First-principles data

Y5Pd2In4 [Pbam, no. 55]
functional: r2SCAN
Drude plasma energy ħΩ_p: 2.81 eV
RMS Fermi velocity: 3.50 ×10⁵ m/s
λ × ρ0: 24.2 ×10⁻¹⁶ Ω m²
ħω_p,min: 1.75 eV
plasma frequency along the direction where it is highest: 3.91 eV
resistivity scaling figure of merit ρλ for the best axis: 14.8 ×10⁻¹⁶ Ω m²